First-principles data

crystal; case; functional; remark; transition level above valence band of 4H-SiC (+2/+1) [eV]
Si occupying one C site near the interface between (11-20)-oriented 4H-SiC and its SiO2 overlayer; 4-fold Si-coordinated site in 4H-SiC, 3.8 Å away from interface 1; DFT (r2SCAN); "one site in one model; one charge is only metastable; the same calculation in HSE06 missed its lab check"; -0.27